## clean (111) surface of Cu₂O, C atom (bonded to O and Mo, and to Cu of the surface) of intact adsorbed Mo(CO)6, coverage 0.81 per nm²
PBEsol ΔSCF on r2SCAN+rVV10 geometries results
remark: its lab check passed, but had no case like this; another termination may be more stable; the surface is metastable, as it has a lower form; partly dissociated, with a bond stretched by over 18%; includes a rearrangement of the slab; a bond of the surface opens; less sure, as electrons probably drifted into a level that the hole pulls down
core-level C 1s binding energy (from the vacuum level of the adsorbate-free surface, calibrated to one measured line): 291.64 eV

## bare tetragonal SrTiO3(001), TiO2-ended, ordered monolayer of the sulfonic acid C12H26O3S (R-SO3H → RSO3* + H*, R = dodecyl, H* on a surface anion), 2.2 molecules per nm², 2 per cell
rev-vdW-DF2 results
remark: this kind of calculation missed its lab check
monolayer thickness (from the uncoated surface's top atom to the molecules', not counting H): 9.2 Å